Computed values

## ZnGeN₂ (P3m1)
DFT-LDA results
remark: doubtful: it includes the strain energy of another functional's geometry
E − E(Ima2): -306.6 meV per atom